{"compound": "KH4WNS4", "space_group": "I-4", "method": "rev-vdW-DF2", "K_0 [GPa]": 13}